Calculated properties

HSE06 on r2SCAN geometries run on a-In-Zn-O (cation ratio In:Zn = 2:1), O atom (bonded to 3 In; 3.14 Å from the defect) at interstitial H (charge +1; as a hydroxyl; nearest metals Zn at 2.3 Å, Zn at 2.4 Å, In at 2.7 Å, Zn at 2.9 Å and In at 2.9 Å) (remark: such values missed their lab check; a learned potential made the glass) finished: NQCC C_Q for ¹⁷O = 4.87 MHz
r2SCAN+rVV10 run on β-Si₃N₄(0001) with surface densities of 6.0 nm⁻² for NH₂ and 6.0 nm⁻² for NH, band of the rock of NH2 bonded to two Si (one mode per cell) at the reacting site after the step N-MoF5* + NH3 → N-MoF4(NH2)* + HF (earlier: MoF6 binds at N-H and loses F as HF; one surface proton had also moved), 1.5 nm² cell (remark: the product may have lower forms; less sure, as it couples to atoms that were held) finished: contribution of the assigned motion to the band = 79 %
r2SCAN run on diffusion of the pair of substitutional W and a vacancy on Ti sites in bulk C54 TiSi2 (remark: not checked against measurements) finished: migration energy barrier = 5.61 eV
PBEsol run on tetragonal CuAl₂ (space group I4/mcm), random substitution of aluminum by silver, 2.9 per 100 lattice sites, or 4% of the Al sites finished: density of states at the Fermi level = 0.35 states/(eV atom)